First-principles data

| crystal | space group | case | functional | electron affinity [eV] |
|---|---|---|---|---|
| Cs2TiPCl | P-6m2 | (11-20) facet, 4.3 Å thick | DFT (PBEsol) | 2.4 |